{"formula": "TaWMo", "sg": "Cmmm", "xc": "rSCAN", "remark": "doubtful: it includes the strain energy of another functional's geometry", "energy relative to the composition-weighted average of W2Mo and Ta2Mo in their Fmmm forms [meV atom⁻¹]": -81.21}